DFT results

Cu3FeCmTi3O12 (R-3) was studied in r²SCAN+U, where its titanium electric field gradient (Vzz) equals -2.75 ×10²¹ V/m², its Ti quadrupolar asymmetry parameter ηQ equals 0.35, its size of the Ti NMR quadrupolar coupling CQ equals 16.4 MHz and its highest-frequency Ti NQR line equals 3.48 MHz.